DFT-LDA predicts that Fe<sub>2</sub>Pt<sub>3</sub> (space group R-3m, No. 166) (remark: doubtful) has a density of states within about 0.2 eV of the Fermi energy of 1.226 states/eV per atom.
RPBE gives BaSrZrNbO<sub>6</sub> (space group F-43m, No. 216) (+0.8% biaxial strain parallel to (110)) a density of states within about 0.2 eV of the Fermi energy of 0.209 states/eV per atom.
GGA-PBEsol gives a sheet of TiSSe (+2.4% uniaxial strain in its plane, at right angles to a shortest lattice vector, other dimensions held) (remark: doubtful) a density of states within about 0.2 eV of the Fermi energy of 0.190 states/eV per atom.
GGA-PBEsol predicts that ScGe (scandium monogermanide) (space group Cmcm, No. 63) has a density of states within about 0.2 eV of the Fermi energy of 0.502 states/eV per atom and a mean Fermi velocity ⟨v<sub>F</sub>⟩ of 4.429 10⁵ m/s.
r²SCAN gives CuAgInSn (space group P3m1, No. 156) (+3% biaxial (10-10) strain at constant perpendicular cell length) a density of states within about 0.2 eV of the Fermi energy of 0.376 states/eV per atom and a mean Fermi velocity ⟨v<sub>F</sub>⟩ of 9.561 10⁵ m/s.
r2SCAN+D3(BJ) predicts that TaPtS<sub>4</sub> (space group P2/m, No. 10) (external pressure of 1.5 GPa) has a density of states within about 0.2 eV of the Fermi energy of 0.534 states/eV per atom.
GGA-PBEsol gives PtCoGeSi (space group Pmc2<sub>1</sub>, No. 26) a density of states within about 0.2 eV of the Fermi energy of 0.248 states/eV per atom.
WC gives PtPdSnSi (space group Pmc21) (on the lattice of PtPdGeSi) a density of states within about 0.2 eV of the Fermi energy of 0.204 states/eV per atom.
GGA-PBEsol gives Mn<sub>2</sub>PtNi<sub>5</sub> (space group Cmmm, No. 65) a density of states within about 0.2 eV of the Fermi energy of 1.050 states/eV per atom, a spin polarization P close to the Fermi level of 11.25 % and a maximum atom-resolved spin moment of 3.164 μ_B.
r²SCAN gives Co<sub>2</sub>PtPdSi<sub>2</sub> (space group P-4m2, No. 115) (+3% [001] uniaxial strain) a density of states within about 0.2 eV of the Fermi energy of 0.499 states/eV per atom.
GGA-PBEsol gives MnFeCoAl (space group F-43m, No. 216) a density of states within about 0.2 eV of the Fermi energy of 1.015 states/eV per atom, a mean Fermi velocity ⟨v<sub>F</sub>⟩ of 0.950 10⁵ m/s, a spin polarization P close to the Fermi level of 96.42 %, a G<sub>Hill</sub> of 86.75 GPa, a Young's modulus (Voigt–Reuss–Hill average) of 229.5 GPa and a C<sub>11</sub> of 256.6 GPa.
GGA-PBE gives VN (vanadium nitride) (space group P6<sub>3</sub>/mmc, No. 194) (+0.5% biaxial strain parallel to (0001)) a density of states within about 0.2 eV of the Fermi energy of 0.402 states/eV per atom, a strain energy of 0.862 meV/atom and a mean in-plane stress (negative in compression) of 3.396 GPa.
GGA-PBE predicts that TiSi2TaC4 (space group P3m1) (+1.5% uniaxial strain along [0001]) has a density of states within about 0.2 eV of the Fermi energy of 0.283 states/eV per atom, a strain energy of 2.437 meV/atom and a tension-positive uniaxial stress of 4.489 GPa.
GGA-PBEsol gives In2TeSe (space group P4/mmm) (remark: doubtful) a density of states within about 0.2 eV of the Fermi energy of 0.495 states/eV per atom and a mean Fermi velocity ⟨v<sub>F</sub>⟩ of 7.017 10⁵ m/s.
DFT-LDA predicts that Zr<sub>3</sub>Mo<sub>3</sub>GaSn (space group R3, No. 146) (+1.5% [1-100] uniaxial strain) has a density of states within about 0.2 eV of the Fermi energy of 1.054 states/eV per atom, a strain energy of 0.674 meV/atom and a tension-positive uniaxial stress of 1.735 GPa.
r²SCAN predicts that ZrMoCSi (space group R3m, No. 160) has a density of states within about 0.2 eV of the Fermi energy of 0.299 states/eV per atom and a mean Fermi velocity ⟨v<sub>F</sub>⟩ of 2.994 10⁵ m/s.
GGA-PBEsol gives MoP (space group P-6m2) a density of states within about 0.2 eV of the Fermi energy of 0.392 states/eV per atom and a mean Fermi velocity ⟨v<sub>F</sub>⟩ of 6.202 10⁵ m/s.
GGA-PBEsol gives TaWReP<sub>3</sub> (space group Cm, No. 8) a density of states within about 0.2 eV of the Fermi energy of 0.395 states/eV per atom.
PBE+SOC predicts that Hf<sub>3</sub>S<sub>2</sub>Se<sub>3</sub>Te (space group P3m1, No. 156) (+1.2% biaxial strain parallel to (0001)) (remark: doubtful) has a density of states within about 0.2 eV of the Fermi energy of 0.134 states/eV per atom.
vdW-DF-cx predicts that CrVTe<sub>4</sub> (space group P2/m, No. 10) (sheared by +3.6% between the [010] and [001] axes) has a density of states within about 0.2 eV of the Fermi energy of 0.747 states/eV per atom, a spin polarization P close to the Fermi level of 68.25 %, a maximum atom-resolved spin moment of 2.727 μ_B, a strain energy of 2.514 meV/atom and a tangential stress of 0.880 GPa.
PW91 predicts that MnTaC<sub>2</sub> (space group Amm2, No. 38) has a density of states within about 0.2 eV of the Fermi energy of 0.535 states/eV per atom, a mean Fermi velocity ⟨v<sub>F</sub>⟩ of 3.466 10⁵ m/s, a spin polarization P close to the Fermi level of -36.63 % and a maximum atom-resolved spin moment of 0.971 μ_B.
PBE+rVV10L predicts that WTiSe<sub>2</sub>Te<sub>2</sub> (space group P-6m2, No. 187) has a density of states within about 0.2 eV of the Fermi energy of 0.513 states/eV per atom.
GGA-PBE predicts that Lu<sub>3</sub>PbS<sub>4</sub> (space group Pm-3m, No. 221) has a density of states within about 0.2 eV of the Fermi energy of 0.437 states/eV per atom, a G<sub>Hill</sub> of 37.21 GPa, a Young's modulus (Voigt–Reuss–Hill average) of 96.91 GPa, a C<sub>11</sub> of 190.4 GPa, a C<sub>12</sub> of 27.35 GPa and a C<sub>44</sub> of 20.63 GPa.
SCAN gives BaMgAsCl (space group P4/nmm, No. 129) a density of states within about 0.2 eV of the Fermi energy of 0.107 states/eV per atom.